tetragonal MgPd₅Si in P4/mmm, No. 123
functional: DFT-r2SCAN
cell volume per atom: 15 A^3/atom

Y3As2Se in Immm
functional: DFT-r2SCAN
cell volume per atom: 24 A^3/atom